Relaxed structures from a DFT study of Ta(NMe2)5 adsorbed on bare NiSi(010), in the setting Pnma, whose b is the shortest axis

They can include metastable forms and reference structures, such as a clean host or a free molecule. Learned potentials proposed many of the starting structures, and made any amorphous part.

A slab (C10H30N5Ni80Si80Ta), relaxed in vdW-DF2 with the first 64 atoms held:
206
Lattice="15.6532 0 0 -1.345 15.5953 0 0 0 32.2276" pbc="T T F"
Si 0.997 0.367 5.198
Si 8.824 0.367 5.198
Si 4.193 1.025 5.198
Si 12.02 1.025 5.198
Ni 6.532 1.247 5.198
Ni 14.358 1.247 5.198
Ni 1.017 2.715 5.198
Ni 8.843 2.715 5.198
Si 4.574 4.266 5.198
Si 12.401 4.266 5.198
Si -0.056 4.923 5.198
Si 7.77 4.923 5.198
Ni 2.282 5.145 5.198
Ni 10.109 5.145 5.198
Ni 4.594 6.615 5.198
Ni 12.42 6.615 5.198
Si 0.324 8.164 5.198
Si 8.151 8.164 5.198
Si 3.52 8.823 5.198
Si 11.347 8.823 5.198
Ni 5.859 9.043 5.198
Ni 13.686 9.043 5.198
Ni 0.344 10.514 5.198
Ni 8.17 10.514 5.198
Si 3.902 12.063 5.198
Si 11.729 12.063 5.198
Si -0.729 12.722 5.198
Si 7.097 12.722 5.198
Ni 1.609 12.943 5.198
Ni 9.436 12.943 5.198
Ni 3.921 14.412 5.198
Ni 11.748 14.412 5.198
Ni 2.56 1.183 6.938
Ni 10.387 1.183 6.938
Ni 4.872 2.652 6.938
Ni 12.699 2.652 6.938
Si 7.211 2.873 6.938
Si 15.037 2.873 6.938
Si 2.58 3.533 6.938
Si 10.406 3.533 6.938
Ni 6.138 5.082 6.938
Ni 13.964 5.082 6.938
Ni 0.623 6.552 6.938
Ni 8.449 6.552 6.938
Si 2.961 6.773 6.938
Si 10.788 6.773 6.938
Si 6.157 7.431 6.938
Si 13.984 7.431 6.938
Ni 1.888 8.981 6.938
Ni 9.714 8.981 6.938
Ni 4.2 10.45 6.938
Ni 12.026 10.45 6.938
Si 6.538 10.672 6.938
Si 14.365 10.672 6.938
Si 1.908 11.33 6.938
Si 9.734 11.33 6.938
Ni 5.465 12.88 6.938
Ni 13.291 12.88 6.938
Ni -0.05 14.349 6.938
Ni 7.776 14.349 6.938
Si 2.288 14.57 6.938
Si 10.115 14.57 6.938
Si 5.484 15.229 6.938
Si 13.311 15.229 6.938
Si 8.819 0.406 8.632
Si 12.082 1.037 8.628
Ni 8.813 2.735 8.648
Si 12.401 4.316 8.633
Si -0.013 4.934 8.634
Si 7.809 4.944 8.64
Si 0.327 8.22 8.624
Si 8.164 8.204 8.644
Si 3.566 8.82 8.633
Si 11.379 8.842 8.645
Ni 13.699 9.03 8.644
Si 3.916 12.112 8.635
Si 11.741 12.098 8.642
Si 7.15 12.724 8.628
Si 1.048 0.379 8.726
Si 4.19 1.054 8.693
Ni 6.532 1.22 8.673
Ni 14.4 1.21 8.706
Ni 0.992 2.718 8.692
Si 4.583 4.298 8.65
Ni 2.308 5.113 8.658
Ni 10.124 5.13 8.658
Ni 4.576 6.628 8.658
Ni 12.388 6.643 8.664
Ni 5.885 9.019 8.655
Ni 0.319 10.54 8.665
Ni 8.156 10.528 8.656
Si -0.677 12.768 8.654
Ni 1.634 12.919 8.665
Ni 9.464 12.915 8.656
Ni 3.872 14.44 8.684
Ni 11.734 14.423 8.653
Ni 10.441 1.174 10.312
Ni 14.006 5.104 10.346
Ni 0.605 6.617 10.329
Ni 4.205 10.489 10.322
Ni 5.544 12.85 10.349
Ni 4.855 2.721 10.418
Ni 12.671 2.723 10.372
Si 7.175 2.906 10.382
Si 14.981 2.954 10.375
Si 2.58 3.479 10.407
Si 10.402 3.486 10.369
Ni 6.202 5.085 10.374
Ni 8.424 6.621 10.388
Si 2.915 6.797 10.366
Si 10.731 6.805 10.39
Si 6.176 7.402 10.391
Si 14.008 7.412 10.371
Ni 1.946 8.953 10.361
Ni 9.769 8.975 10.385
Ni 12.006 10.507 10.377
Si 14.309 10.641 10.386
Si 6.507 10.676 10.377
Si 1.956 11.254 10.363
Si 9.751 11.287 10.397
Ni 13.361 12.854 10.375
Ni 7.774 14.393 10.355
Si 2.219 14.549 10.421
Si 10.064 14.578 10.361
Si 5.549 15.168 10.362
Si 13.332 15.161 10.4
Ni 2.606 1.153 10.565
Ni -0.091 14.457 10.615
Ni 14.384 1.275 11.829
Si 4.45 0.888 11.931
Ni 6.665 1.233 11.893
Ni 8.847 2.746 11.915
Ni 0.962 2.855 11.95
Ni 2.301 5.171 11.891
Ni 10.12 5.153 11.898
Ni 4.577 6.698 11.91
Ni 12.421 6.68 11.903
Ni 13.726 9.023 11.943
Ni 5.883 9.058 11.925
Ni 0.369 10.474 11.891
Ni 8.162 10.551 11.926
Ni 1.695 12.873 11.913
Ni 9.463 12.949 11.917
Ni 3.982 14.366 11.862
Ni 11.726 14.439 11.892
Si 12.104 0.946 11.994
Si 4.509 4.429 12.032
Si 12.297 4.409 11.972
Si -0.57 12.554 11.953
Si 8.838 0.437 12.081
Si 7.852 4.854 12.089
Si 0.002 4.96 12.09
Si 0.248 8.181 12.095
Si 8.072 8.26 12.084
Si 3.592 8.805 12.081
Si 11.436 8.784 12.086
Si 3.872 12.068 12.072
Si 11.646 12.147 12.069
Si 7.184 12.66 12.063
Si 0.891 0.623 12.395
H 3.338 2.089 14.025
H 1.049 14.057 14.081
H 14.43 13.79 14.202
N 1.058 0.13 14.301
H 12.846 2.475 14.255
H 13.299 15.144 14.351
H 1.863 15.593 14.373
H 14.053 3.722 14.596
C 0.995 15.002 14.634
C 14.261 14.763 14.677
H 4.204 3.337 14.91
C 3.767 2.332 14.995
C 13.437 2.947 15.046
H 2.221 4.642 15.133
H 0.913 5.82 15.149
H 4.594 1.638 15.206
H 12.829 0.388 15.394
N 14.267 1.934 15.736
H 12.728 3.41 15.746
H 1.028 14.768 15.7
C 1.443 5.074 15.754
H 14.255 14.606 15.759
Ta 0.676 2.037 15.966
N 2.739 2.294 16.039
C 13.356 0.871 16.226
N 0.486 4.043 16.227
H 14.529 5.443 16.346
H 1.902 5.596 16.604
H 13.895 0.111 16.786
H 12.59 1.312 16.878
C 15.061 4.724 16.981
H 3.761 3.82 17.131
C 3.339 2.82 17.293
H 14.343 4.014 17.381
H 2.398 0.086 17.595
H 4.158 2.168 17.624
N 0.558 1.148 17.769
H -0.154 5.282 17.819
H 2.602 2.886 18.091
C 1.593 0.233 18.309
H 14.435 2.101 18.445
H -0.201 14.854 18.54
C 15.229 1.466 18.827
H 14.782 0.547 19.224
H 2.02 0.635 19.236
H 0.069 1.985 19.659

A slab (C10H30N5Ni80Si80Ta), relaxed in rev-vdW-DF2 with the first 64 atoms held:
206
Lattice="15.1925 0 0 -1.3054 15.1363 0 0 0 31.279" pbc="T T F"
Si 0.968 0.356 5.045
Si 8.564 0.356 5.045
Si 4.069 0.995 5.045
Si 11.666 0.995 5.045
Ni 6.34 1.21 5.045
Ni 13.935 1.21 5.045
Ni 0.987 2.635 5.045
Ni 8.583 2.635 5.045
Si 4.44 4.14 5.045
Si 12.036 4.14 5.045
Si -0.054 4.779 5.045
Si 7.541 4.779 5.045
Ni 2.215 4.993 5.045
Ni 9.812 4.993 5.045
Ni 4.459 6.42 5.045
Ni 12.055 6.42 5.045
Si 0.315 7.924 5.045
Si 7.912 7.924 5.045
Si 3.417 8.563 5.045
Si 11.013 8.563 5.045
Ni 5.687 8.777 5.045
Ni 13.284 8.777 5.045
Ni 0.334 10.204 5.045
Ni 7.93 10.204 5.045
Si 3.787 11.708 5.045
Si 11.383 11.708 5.045
Si -0.707 12.347 5.045
Si 6.888 12.347 5.045
Ni 1.562 12.562 5.045
Ni 9.159 12.562 5.045
Ni 3.806 13.988 5.045
Ni 11.402 13.988 5.045
Ni 2.485 1.148 6.734
Ni 10.081 1.148 6.734
Ni 4.728 2.574 6.734
Ni 12.325 2.574 6.734
Si 6.998 2.789 6.734
Si 14.594 2.789 6.734
Si 2.504 3.429 6.734
Si 10.1 3.429 6.734
Ni 5.957 4.932 6.734
Ni 13.553 4.932 6.734
Ni 0.604 6.359 6.734
Ni 8.2 6.359 6.734
Si 2.874 6.574 6.734
Si 10.47 6.574 6.734
Si 5.975 7.212 6.734
Si 13.572 7.212 6.734
Ni 1.832 8.717 6.734
Ni 9.428 8.717 6.734
Ni 4.076 10.143 6.734
Ni 11.672 10.143 6.734
Si 6.346 10.357 6.734
Si 13.942 10.357 6.734
Si 1.851 10.996 6.734
Si 9.447 10.996 6.734
Ni 5.304 12.5 6.734
Ni 12.9 12.5 6.734
Ni -0.048 13.926 6.734
Ni 7.547 13.926 6.734
Si 2.221 14.141 6.734
Si 9.818 14.141 6.734
Si 5.323 14.781 6.734
Si 12.919 14.781 6.734
Si 0.19 8.063 8.245
Si 8.446 0.478 8.261
Si 11.819 0.895 8.258
Si 11.912 4.25 8.258
Si 0.084 4.667 8.253
Si 3.551 8.466 8.259
Si 3.684 11.845 8.274
Si 7.029 12.236 8.254
Ni 6.271 1.29 8.431
Ni 4.541 6.369 8.445
Ni 11.991 6.517 8.409
Ni 5.792 8.728 8.425
Ni 13.217 8.873 8.42
Ni 8.026 10.151 8.441
Ni 0.274 10.314 8.432
Ni 9.269 12.513 8.414
Ni 1.51 12.652 8.439
Ni 11.506 13.947 8.442
Si 1.092 0.307 8.505
Si 3.975 1.099 8.535
Ni 14.073 1.168 8.476
Ni 1.074 2.589 8.457
Ni 8.511 2.727 8.455
Si 4.522 4.084 8.482
Ni 2.31 4.934 8.47
Si 7.479 4.86 8.493
Ni 9.754 5.069 8.455
Si 8.012 7.871 8.495
Si 10.948 8.663 8.491
Si 11.486 11.663 8.49
Si -0.761 12.457 8.488
Ni 3.74 14.108 8.48
Ni 10.113 1.124 9.694
Ni 12.35 2.587 9.721
Ni 13.564 4.936 9.652
Ni 0.569 6.4 9.682
Ni 1.844 8.715 9.694
Ni 4.079 10.162 9.707
Ni 5.354 12.494 9.702
Ni 7.558 13.938 9.684
Si 10.177 3.367 9.973
Si 2.816 6.669 9.961
Si 13.608 7.202 9.961
Si 6.318 10.419 9.982
Si 1.939 10.96 9.965
Si 9.786 14.193 9.971
Si 5.437 14.77 10.005
Si 14.606 2.896 10.073
Si 10.514 6.541 10.241
Si 13.951 10.246 10.248
Ni 4.653 2.639 10.308
Si 6.978 2.582 10.327
Ni 6.026 4.911 10.319
Ni 8.199 6.427 10.326
Si 5.915 7.232 10.252
Ni 9.505 8.725 10.328
Ni 11.658 10.222 10.319
Si 9.375 11.036 10.25
Ni 12.976 12.512 10.307
Si 2.256 14.085 10.298
Si 12.867 14.832 10.286
Si 2.209 3.372 10.371
Ni -0.055 14.022 10.353
Ni 2.566 1.11 10.495
Si 4.077 4.528 11.546
Ni 1.872 5.332 11.546
Ni 4.148 13.707 11.543
Ni 8.955 2.348 11.614
Si 12.224 3.844 11.623
Ni 10.108 4.819 11.642
Si 14.707 5.149 11.604
Ni 12.412 6.161 11.612
Ni 5.403 9.1 11.61
Ni 0.695 9.925 11.597
Si -0.283 12.046 11.612
Ni 8.866 12.901 11.627
Si 11.322 1.215 11.672
Ni 13.626 1.587 11.725
Si 7.907 4.483 11.665
Ni 4.221 6.744 11.673
Si 0.541 7.611 11.679
Si 7.633 8.259 11.746
Ni 13.595 8.565 11.713
Si 3.072 8.786 11.677
Ni 7.721 10.498 11.692
Si 4.053 11.375 11.689
Si 11.094 12.059 11.734
Ni 1.922 12.339 11.694
Si 6.55 12.528 11.694
Ni 11.176 14.311 11.686
Si 7.601 15.114 11.688
Si 4.576 0.829 11.827
Si 11.364 8.321 11.779
Si 0.624 0.712 11.875
Ni 6.816 0.865 11.869
Ni 0.516 3.092 12.115
H 1.373 14.823 13.261
H 5.395 3.269 13.373
N 5.359 1.155 13.462
H 13.859 13.061 13.521
H 12.544 14.258 13.525
N -0.704 15.1 13.661
H 2.624 2.252 14.003
C 13.529 14.018 13.967
H 4.015 14.238 13.985
C 5.518 2.459 14.107
C 0.679 14.759 14.114
N 0.865 3.436 14.165
H 2.897 3.996 14.151
Ta 14.817 1.826 14.283
H 1.139 5.532 14.262
H 11.284 3.342 14.376
C 5.464 0.083 14.464
H 6.533 2.539 14.534
C 2.272 3.16 14.509
H 12.81 4.235 14.461
H 14.654 5.011 14.497
H 0.714 13.726 14.488
H 11.269 0.897 14.75
C 0.504 4.754 14.72
H 6.463 0.099 14.932
H 2.331 0.302 14.903
N 12.966 2.156 14.864
H 4.79 2.597 14.927
C 12.243 3.416 14.921
H 13.417 13.884 15.053
H 4.706 0.217 15.261
H 12.73 0.119 15.409
C 12.16 1.058 15.385
H 2.394 3.055 15.603
H 0.665 4.766 15.813
H 12.025 3.681 15.975
N 0.16 1.266 16.186
H -0.347 14.425 16.286
H 11.824 1.283 16.415
H 14.525 3.167 16.717
C 0.768 0.161 16.912
C 14.978 2.279 17.178
H 1.731 0.457 17.377
H -1.203 14.973 17.737
H 0.67 2.616 17.752
H 14.248 1.871 17.904

A slab (C10H30N5Ni80Si80Ta), relaxed in vdW-DF2 with the first 64 atoms held:
206
Lattice="15.6532 0 0 -1.345 15.5953 0 0 0 32.2276" pbc="T T F"
Si 0.997 0.367 5.198
Si 8.824 0.367 5.198
Si 4.193 1.025 5.198
Si 12.02 1.025 5.198
Ni 6.532 1.247 5.198
Ni 14.358 1.247 5.198
Ni 1.017 2.715 5.198
Ni 8.843 2.715 5.198
Si 4.574 4.266 5.198
Si 12.401 4.266 5.198
Si -0.056 4.923 5.198
Si 7.77 4.923 5.198
Ni 2.282 5.145 5.198
Ni 10.109 5.145 5.198
Ni 4.594 6.615 5.198
Ni 12.42 6.615 5.198
Si 0.324 8.164 5.198
Si 8.151 8.164 5.198
Si 3.52 8.823 5.198
Si 11.347 8.823 5.198
Ni 5.859 9.043 5.198
Ni 13.686 9.043 5.198
Ni 0.344 10.514 5.198
Ni 8.17 10.514 5.198
Si 3.902 12.063 5.198
Si 11.729 12.063 5.198
Si -0.729 12.722 5.198
Si 7.097 12.722 5.198
Ni 1.609 12.943 5.198
Ni 9.436 12.943 5.198
Ni 3.921 14.412 5.198
Ni 11.748 14.412 5.198
Ni 2.56 1.183 6.938
Ni 10.387 1.183 6.938
Ni 4.872 2.652 6.938
Ni 12.699 2.652 6.938
Si 7.211 2.873 6.938
Si 15.037 2.873 6.938
Si 2.58 3.533 6.938
Si 10.406 3.533 6.938
Ni 6.138 5.082 6.938
Ni 13.964 5.082 6.938
Ni 0.623 6.552 6.938
Ni 8.449 6.552 6.938
Si 2.961 6.773 6.938
Si 10.788 6.773 6.938
Si 6.157 7.431 6.938
Si 13.984 7.431 6.938
Ni 1.888 8.981 6.938
Ni 9.714 8.981 6.938
Ni 4.2 10.45 6.938
Ni 12.026 10.45 6.938
Si 6.538 10.672 6.938
Si 14.365 10.672 6.938
Si 1.908 11.33 6.938
Si 9.734 11.33 6.938
Ni 5.465 12.88 6.938
Ni 13.291 12.88 6.938
Ni -0.05 14.349 6.938
Ni 7.776 14.349 6.938
Si 2.288 14.57 6.938
Si 10.115 14.57 6.938
Si 5.484 15.229 6.938
Si 13.311 15.229 6.938
Si 8.839 0.415 8.62
Ni 6.521 1.248 8.644
Si 12.388 4.299 8.636
Si 0.001 4.923 8.618
Si 7.787 4.919 8.649
Si 0.325 8.225 8.613
Si 8.163 8.202 8.625
Si 3.573 8.82 8.627
Si 11.382 8.841 8.639
Ni 13.701 9.039 8.633
Si 3.901 12.11 8.627
Si 7.18 12.71 8.593
Si -0.664 12.773 8.65
Si 1.039 0.391 8.683
Si 12.057 1.045 8.653
Si 4.189 1.094 8.738
Ni 14.388 1.21 8.718
Ni 0.977 2.729 8.656
Ni 8.795 2.744 8.671
Si 4.609 4.252 8.714
Ni 2.322 5.085 8.698
Ni 10.114 5.127 8.652
Ni 4.57 6.603 8.65
Ni 12.394 6.637 8.655
Ni 5.889 9.003 8.656
Ni 0.325 10.548 8.663
Ni 8.169 10.517 8.652
Si 11.758 12.112 8.651
Ni 1.647 12.933 8.694
Ni 9.486 12.909 8.655
Ni 11.719 14.446 8.708
Ni 3.869 14.451 8.695
Si 5.606 15.144 10.174
Ni 10.365 1.174 10.314
Ni 14.003 5.104 10.292
Ni 0.609 6.623 10.305
Ni 8.439 6.611 10.341
Si 2.925 6.818 10.347
Si 14.017 7.417 10.349
Ni 1.956 8.961 10.342
Ni 4.219 10.482 10.328
Ni 5.549 12.822 10.27
Ni 7.749 14.33 10.303
Ni 2.523 1.148 10.448
Ni 12.647 2.704 10.395
Si 14.971 2.921 10.384
Si 10.371 3.489 10.372
Ni 6.225 5.031 10.436
Si 10.748 6.823 10.362
Si 6.18 7.358 10.385
Ni 9.77 8.968 10.386
Ni 12.025 10.498 10.364
Si 14.316 10.623 10.39
Si 6.516 10.655 10.37
Si 1.985 11.263 10.365
Si 9.769 11.271 10.392
Ni 13.392 12.868 10.388
Si 10.008 14.638 10.389
Si 13.384 15.199 10.44
Si 2.52 3.425 10.473
Ni -0.036 14.452 10.547
Si 2.305 14.712 10.484
Si 7.149 2.612 10.583
Ni 4.841 2.664 10.587
Ni 2.252 5.206 11.849
Ni 1.774 12.954 11.844
Ni 11.741 14.439 11.815
Ni 4.16 14.522 11.796
Ni 14.308 1.288 11.941
Si 12.311 4.418 11.911
Ni 10.161 5.201 11.894
Ni 4.574 6.693 11.913
Ni 12.437 6.683 11.884
Ni 5.896 9.028 11.907
Ni 13.738 9.002 11.945
Ni 0.401 10.449 11.869
Ni 8.163 10.535 11.913
Si -0.468 12.537 11.858
Ni 9.466 12.952 11.877
Ni 7.807 0.633 11.958
Ni 8.867 2.913 12.028
Si 4.419 4.438 11.961
Si -0.024 4.937 11.989
Si 3.942 12.187 11.992
Si 11.654 12.167 12.018
Si 7.205 12.661 11.995
Si 12.036 0.904 12.101
Ni 0.868 2.8 12.102
Si 7.894 4.988 12.089
Si 0.263 8.167 12.093
Si 8.079 8.23 12.077
Si 3.604 8.798 12.059
Si 11.447 8.78 12.088
Si 0.836 0.562 12.25
Si 5.547 1.186 12.399
Si 9.836 1.076 12.993
H 3.105 0.44 13.903
H 1.414 14.299 13.929
H 13.47 14.555 14.029
N 5.512 1.506 14.148
H 5.7 3.623 14.136
N -0.305 15.566 14.079
H -0.788 13.485 14.263
H 13.774 4.154 14.434
C 1.141 15.267 14.365
C -1.219 14.454 14.529
H 12.278 3.225 14.563
H 4.112 15.025 14.604
H 3.207 4.312 14.714
C 5.958 2.769 14.764
Ta 0.296 1.981 14.867
H 7.046 2.78 14.916
H 1.175 5.763 14.915
C 5.747 0.371 15.072
H 3.086 2.592 15.07
C 13.231 3.445 15.055
N 14.009 2.206 15.258
N 1.259 3.675 15.253
H 6.805 0.298 15.357
H 12.315 0.932 15.39
C 2.727 3.579 15.372
H 1.355 15.245 15.429
C 0.769 5.017 15.608
H -0.316 5.071 15.563
H 14.275 14.475 15.604
H 5.478 2.904 15.741
H 5.154 0.508 15.987
C 13.198 1.196 15.982
H 13.012 3.916 16.025
H 13.775 0.294 16.168
H 3.04 3.767 16.407
H 1.092 5.278 16.625
N 0.694 1.209 16.769
H 0.127 14.802 16.789
H 12.864 1.604 16.944
C 1.316 0.052 17.445
H -0.211 3.032 17.47
C 0.383 2.2 17.841
H 2.289 0.324 17.882
H 1.303 2.607 18.283
H -0.669 15.306 18.269
H 15.467 1.716 18.645
